Simulation summary

Task: estimate the r2SCAN result for monoclinic MnPaO5 [C2/c].
Answer: V_zz at the Mn nucleus -2.92 ×10²¹ V/m², manganese electric field gradient (EFG) asymmetry parameter 0.99, Mn NQCC (absolute value) 23.3 MHz and highest nuclear quadrupole resonance frequency of manganese 6.18 MHz

Q: What does r2SCAN+rVV10 give for monoclinic Ba2CuAgN [P21/m]?
A: The V_zz at the N nucleus is 1.72 ×10²¹ V/m², the nitrogen electric field gradient (EFG) asymmetry parameter is 0.57, the N NQCC (absolute value) is 0.848 MHz and the highest nuclear quadrupole resonance frequency of nitrogen is 0.758 MHz.

Task: estimate the r2SCAN+rVV10 result for RbLa2AgTe4 [Cmcm].
Answer: V_zz at the La nucleus 1.38 ×10²¹ V/m², lanthanum electric field gradient (EFG) asymmetry parameter 0.07, La NQCC (absolute value) 6.89 MHz and highest nuclear quadrupole resonance frequency of lanthanum 1.48 MHz

Task: estimate the r2SCAN result for orthorhombic BaCu3Al2 [Cmcm].
Answer: V_zz at the Ba nucleus -11.7 ×10²¹ V/m², barium electric field gradient (EFG) asymmetry parameter 0.11, Ba NQCC (absolute value) 67.0 MHz, highest nuclear quadrupole resonance frequency of barium 33.6 MHz, V_zz at the Al nucleus -0.78 ×10²¹ V/m² and aluminum electric field gradient (EFG) asymmetry parameter 0.32

Q: What does r2SCAN give for monoclinic Pb2MgUO6 [P21/c]?
A: The V_zz at the Pb nucleus is -11.5 ×10²¹ V/m², the lead electric field gradient (EFG) asymmetry parameter is 0.05, the V_zz at the Mg nucleus is 0.44 ×10²¹ V/m², the magnesium electric field gradient (EFG) asymmetry parameter is 0.97, the Mg NQCC (absolute value) is 2.14 MHz and the highest nuclear quadrupole resonance frequency of magnesium is 0.567 MHz.

Q: What does r2SCAN give for monoclinic Rb3AlO3 [C2/m]?
A: The V_zz at the Al nucleus is 2.97 ×10²¹ V/m², the aluminum electric field gradient (EFG) asymmetry parameter is 0.15, the Al NQCC (absolute value) is 10.5 MHz and the highest nuclear quadrupole resonance frequency of aluminum is 3.14 MHz.

Q: What does r2SCAN+rVV10 give for C4H24Cl7LuN4 [Pba2]?
A: The V_zz at the Lu nucleus is 1.17 ×10²¹ V/m², the lutetium electric field gradient (EFG) asymmetry parameter is 0.68, the Lu NQCC (absolute value) is 98.7 MHz and the highest nuclear quadrupole resonance frequency of lutetium is 20.1 MHz.

Q: What does r2SCAN give for orthorhombic Hf2TiNiCu2Al3 [Amm2]?
A: The V_zz at the Hf nucleus is -15.7 ×10²¹ V/m², the hafnium electric field gradient (EFG) asymmetry parameter is 0.59, the Hf NQCC (absolute value) is 1281 MHz, the highest nuclear quadrupole resonance frequency of hafnium is 264 MHz, the V_zz at the Ti nucleus is -3.60 ×10²¹ V/m² and the titanium electric field gradient (EFG) asymmetry parameter is 0.48.

Q: What does r2SCAN give for rhombohedral Ca2LaZn9 [R-3m]?
A: The V_zz at the Ca nucleus is -0.21 ×10²¹ V/m², the calcium electric field gradient (EFG) asymmetry parameter is 0.00, the Ca NQCC (absolute value) is 0.211 MHz, the highest nuclear quadrupole resonance frequency of calcium is 0.045 MHz, the V_zz at the La nucleus is 6.08 ×10²¹ V/m² and the lanthanum electric field gradient (EFG) asymmetry parameter is 0.00.

Q: What does r2SCAN+rVV10 give for triclinic Ag2HgPdCl6 [P-1]?
A: The V_zz at the Ag nucleus is 7.37 ×10²¹ V/m² and the silver electric field gradient (EFG) asymmetry parameter is 0.91.

Task: estimate the r2SCAN+rVV10 result for orthorhombic BPSe4 [I222].
Answer: V_zz at the Se nucleus 42.0 ×10²¹ V/m² and selenium electric field gradient (EFG) asymmetry parameter 0.92

Q: What does r2SCAN+rVV10 give for triclinic C17H16Cl3N3O [P-1]?
A: The V_zz at the O nucleus is 24.6 ×10²¹ V/m², the oxygen electric field gradient (EFG) asymmetry parameter is 0.49, the O NQCC (absolute value) is 15.2 MHz and the highest nuclear quadrupole resonance frequency of oxygen is 4.38 MHz.